Simulation summary

monoclinic GaBr2 in Cm, lattice parameters set to GaI2 values / rev-vdW-DF2 (remark: doubtful: two programs disagree under rev-vdW-DF2) / hole mass (harmonic mean over directions): 2.240 m_e
monoclinic Pb2Zn2KRb3 in Pm / GLLB-SC / hole mass (harmonic mean over directions): 1.299 m_e
tetragonal GaInNa2Te4 in I-42m / SCAN+rVV10 / hole mass (harmonic mean over directions): 0.943 m_e
triclinic C8H6I4 in P-1, at 6 GPa / SCAN / hole mass (harmonic mean over directions): 0.779 m_e
tetragonal TaScCa2O6 in P4/mmm / MS2 (remark: doubtful) / hole mass (harmonic mean over directions): 1.371 m_e
cubic SnIrZrLi in F-43m / DFT (PBEsol) / hole mass (harmonic mean over directions): 0.657 m_e / shear modulus (Hill average): 78.88 GPa / Young's modulus (Hill average): 201.8 GPa / elastic constant C11: 220.8 GPa / elastic constant C12: 118.1 GPa
H8Ni3P2O12 in P21/c / r2SCAN meta-GGA (remark: doubtful) / hole mass (harmonic mean over directions): 5.167 m_e
rhombohedral AsNi2GaO6 in R3 / r2SCAN meta-GGA / hole mass (harmonic mean over directions): 3.184 m_e / shear modulus (Hill average): 94.17 GPa / Young's modulus (Hill average): 245.6 GPa / elastic constant C11: 367.0 GPa / elastic constant C12: 163.7 GPa
orthorhombic Ga6AsP5 in C222 / DFT (PBEsol) / hole mass (harmonic mean over directions): 0.188 m_e
hexagonal SnC in P6_3mc, +1.6% strain along [11-20], no Poisson relaxation / r2SCAN meta-GGA / hole mass (harmonic mean over directions): 0.219 m_e / energy relative to the unstrained cell: 3.281 meV/atom / uniaxial stress, positive in tension: 4.205 GPa
orthorhombic Pb2Sn2GeSTe4 in Imm2, +1% biaxial (001) strain at constant perpendicular cell length / r2SCAN meta-GGA / hole mass (harmonic mean over directions): 0.107 m_e / energy relative to the unstrained cell: 1.932 meV/atom / mean in-plane stress, positive in tension: 1.035 GPa
SnS2O8 in C2/m / r2SCAN+rVV10 (remark: doubtful) / hole mass (harmonic mean over directions): 5.383 m_e
monoclinic C7H4Cl2O in P2_1, +3% biaxial (001) strain at constant perpendicular cell length / r2SCAN+D3(BJ) (remark: doubtful) / hole mass (harmonic mean over directions): 3.079 m_e
Mg2ZnBN3 in P63/mmc, -2.25% biaxial strain in the (0001) plane / r2SCAN meta-GGA / hole mass (harmonic mean over directions): 0.468 m_e / energy relative to the unstrained cell: 11.17 meV/atom / mean in-plane stress, positive in tension: -6.680 GPa
orthorhombic SnCdMg2O4 in Imm2 / LMBJ / hole mass (harmonic mean over directions): 0.567 m_e
HfGa2F8 in C2/m / DFT-LDA / hole mass (harmonic mean over directions): 1.526 m_e